Formula, Case, Method, Remark, Result
normal As-As bond with an extra H atom near the Al2O3/In0.5Ga0.5As(001) interface with As termination, "1.2 Å into the In0.5Ga0.5As from interface 2, the lower As-terminated (001) face of In0.5Ga0.5As against Al2O3", HISS, one site in one model; a lower state of another sort isn't counted; the passivant doesn't stay bonded at the defect; not checked against measurements, "binding energy (BE) relative to gas-phase atomic H (EF − E_VBM = 0 in In0.5Ga0.5As, positive means bound) 3.20 eV; energy cost of removing the bound H as a free atom with EF at mid-gap of In0.5Ga0.5As 2.78 eV"
C on Si's site with added H near the interface of nitrided SiO2 on 4H-SiC(11-20), 2.3 Å into the 4H-SiC from interface 1, r²SCAN, one site in one model; the passivant doesn't stay bonded at the defect; not checked against measurements, "detachment energy of hydrogen as a free atom, with the charge state staying at +1 4.37 eV; detachment energy of hydrogen as a free atom, with the charge state staying at 0 2.56 eV; binding energy with respect to free atomic hydrogen (positive when bound) for EF at the valence band edge of 4H-SiC 3.88 eV; H binding energy relative to the gas-phase atom (positive when bound, EF midway between the VBM and CBM of 4H-SiC) 2.58 eV"